GeSb2Se4, neutral Va_{Ge} in a sheet, 28-atom cell / DFT (LDA) (remark: doubtful) / work function Φ: 5.10 eV
trigonal Pb3SeTe2 (P-3m1) / DFT-PBEsol / calculated direct band gap: 0.472 eV
Cd5S2SeTe2 (Cm), I substituting for S (site 2 of 2), 1 in 6 / DFT-PBEsol / ΔE_sub: 0.69 eV
monoclinic Fe4Ni3 (C2/m) / DFT-PBE / E_f: 0.02 eV atom⁻¹
rock-salt AgCl(001) surface, 11.2 Å film / DFT-PBE / ionization potential: 5.64 eV [observed: AgCl (Fm-3m): ionisation energy 7.55 eV (UPS)]
LuLaTe6 (Amm2), sheet, 1 layer / PBE+D3(BJ) / average nearest-neighbor distance: 3.108 Å / thickness between the outermost atoms: 9.197 Å / unit cell dimension a: 4.319 Å
monoclinic Pb5S2Se3 (C2/m), neutral Pb_{Se} (site 1 of 2), 30-atom cell, from the pure elements / MACE-MPA-0 (machine-learned potential) / ΔE_f: 2.46 eV
hexagonal ScTaN2 (P63/mmc), O_{N}, 1 in 16 / DFT-r2SCAN / unit cell dimension a: 3.060 Å / lattice parameter c: 10.66 Å / mean dopant–neighbour distance over the 6 closest atoms: 2.250 Å / ΔV_atom/V_atom: 0.140 %